Simulation summary

Calculations on HfSn2N4 in P21/m with DFT (PBEsol) (remark: doubtful) yield a directionally averaged hole effective mass (harmonic mean) of 1.634 m_0.
Calculations on BaPbSr2Hf4O12 in P4/mmm with r2SCAN meta-GGA (remark: doubtful) yield a directionally averaged hole effective mass (harmonic mean) of 1.399 m_0.
Calculations on YGa3Sc6N10 in Pm with DFT (PBEsol) yield a directionally averaged hole effective mass (harmonic mean) of 0.480 m_0 and a ΔE_mix vs. C2/m Y2Sc3N5 and C2/m Ga2Sc3N5 of 28.55 meV per atom.
Calculations on WMoS2Te2 in Cm with PBE+D3(BJ) yield a directionally averaged hole effective mass (harmonic mean) of 0.842 m_0.
Calculations on TiBr3Cl in C2 with PBE+D3(BJ) yield a directionally averaged hole effective mass (harmonic mean) of 1.046 m_0 and a ΔE_mix vs. C2/c TiCl4 and C2/c TiBr4 of 3.382 meV per atom.
Calculations on a two-dimensional (2D) nanosheet of CaCdI4 in P2/m (4 ML) with PBE+D3 (remark: doubtful) yield a directionally averaged hole effective mass (harmonic mean) of 2.256 m_0.
Calculations on CsMgBr3 in R-3m with PBEsol+D3(BJ) yield a directionally averaged hole effective mass (harmonic mean) of 1.020 m_0.
Calculations on a two-dimensional (2D) nanosheet of BiSbSeTe2 in C2/m (3 ML) with PBE+D3 yield a directionally averaged hole effective mass (harmonic mean) of 2.578 m_0.
With r2SCAN+D3(BJ), we obtain for a two-dimensional (2D) nanosheet of WSeTe in P-3m1 (3 ML) a directionally averaged hole effective mass (harmonic mean) of 0.741 m_0.
Calculations on a two-dimensional (2D) nanosheet of 1T-SnSe2 (2 ML) with DFT-LDA yield a directionally averaged hole effective mass (harmonic mean) of 0.317 m_0.
With rSCAN, we obtain for AlIn2GaP4 in P-42m a directionally averaged hole effective mass (harmonic mean) of 0.244 m_0.
With r2SCAN+D3(BJ), we obtain for a sheet of Sn4Se5S3 in Cm (1 layer) a directionally averaged hole effective mass (harmonic mean) of 0.426 m_0.
Experimentally, Bi2Te3 (R-3m) has a hole mass of 0.21 m_e (300 K). With PBE+D3, we obtain for Bi2Te3 in R-3m (remark: doubtful: the gap is so narrow that the bands may be inverted) a directionally averaged hole effective mass (harmonic mean) of 0.078 m_0.
With DFT-LDA, we obtain for a two-dimensional (2D) nanosheet of BP in P63/mmc (2 ML) (remark: doubtful: the gap is so narrow that the bands may be inverted) a directionally averaged hole effective mass (harmonic mean) of 0.087 m_0.
With DFT-LDA, we obtain for Cs2PtCl3F3 in Fmm2 (remark: doubtful) a directionally averaged hole effective mass (harmonic mean) of 2.360 m_0.
With DFT (PBEsol), we obtain for SiGeAs2O in P21 a directionally averaged hole effective mass (harmonic mean) of 0.499 m_0 and a ΔE_mix vs. Cmc21 Si2As2O and Cmc21 Ge2As2O of -7.310 meV per atom.
With DFT-LDA, we obtain for a two-dimensional (2D) nanosheet of orthorhombic GeS in Pnma (1L) a directionally averaged hole effective mass (harmonic mean) of 0.385 m_0.
Calculations on Sc2In2Al3GaN8 in C2/m with DFT (PBEsol) (remark: doubtful) yield a directionally averaged hole effective mass (harmonic mean) of 0.699 m_0.
With DFT (PBE), we obtain for MgZnGaAl3O8 in R3m (remark: doubtful) a directionally averaged hole effective mass (harmonic mean) of 1.184 m_0.
With LAK, we obtain for SnAlInGeO6 in R3 a directionally averaged hole effective mass (harmonic mean) of 1.585 m_0.
With DFT (PBEsol), we obtain for Rb2KAsCl6 in Fm-3m a directionally averaged hole effective mass (harmonic mean) of 1.475 m_0.
Calculations on TiSiN2O in Cc with DFT (PBEsol) (remark: doubtful) yield a directionally averaged hole effective mass (harmonic mean) of 2.187 m_0 and a maximum zone-centre phonon frequency ω_max of the modelled cell of 949.2 cm⁻¹.
Calculations on a two-dimensional (2D) nanosheet of BiSbSe2Te in C2/m (2 ML) with PBE+D3(BJ) yield a directionally averaged hole effective mass (harmonic mean) of 0.322 m_0.
Calculations on Mg2TiGeO6 in R3 with DFT (PBEsol) yield a directionally averaged hole effective mass (harmonic mean) of 1.578 m_0.
With DFT (PBE), we obtain for GeSiN2O in Cm (remark: doubtful) a directionally averaged hole effective mass (harmonic mean) of 2.774 m_0.
Calculations on Y3TlZnAs2P2 in Cmm2 with rev-vdW-DF2 (remark: doubtful) yield a directionally averaged hole effective mass (harmonic mean) of 0.833 m_0.
With DFT (PBEsol), we obtain for Li4BaN2 in I41/amd a directionally averaged hole effective mass (harmonic mean) of 1.986 m_0, a G_VRH of 21.35 GPa, an isotropic Young's modulus in the Voigt–Reuss–Hill (VRH) scheme of 56.39 GPa, a second-order elastic constant C11 of 117.6 GPa and a second-order elastic constant C12 of 9.70 GPa.
Calculations on MgCdZn2Se3S in Cm with DFT-LDA yield a directionally averaged hole effective mass (harmonic mean) of 0.281 m_0 and a ΔE_mix vs. Cm MgCdZn2Se4 and Cm MgCdZn2S4 of -5.178 meV per atom.
With DFT (PBE), we obtain for Ag5Cl3Br2 in Immm (remark: doubtful) a directionally averaged hole effective mass (harmonic mean) of 0.608 m_0.
Calculations on InGaAlN3 in Cm with PBE+D3(BJ) (remark: doubtful) yield a directionally averaged hole effective mass (harmonic mean) of 0.408 m_0.
With DFT-LDA, we obtain for ScAl3O6 in Cm a directionally averaged hole effective mass (harmonic mean) of 2.056 m_0.
Calculations on BiNbO4 in Pmn21 with TPSS yield a directionally averaged hole effective mass (harmonic mean) of 1.423 m_0.